[PBEsol] LuMn4Al8 in I4/mmm, under 8 GPa pressure: ΔV/V = -4.864 %
[PBE] RbCuMnN2 in P-4m2, under 4.5 GPa pressure: ΔV/V = -6.037 %
[PBEsol] LaVO2S in P4/mmm, under 8 GPa pressure: ΔV/V = -5.389 %
[PBEsol] InSbSe3 in R3m, under 4 GPa pressure: ΔV/V = -5.681 %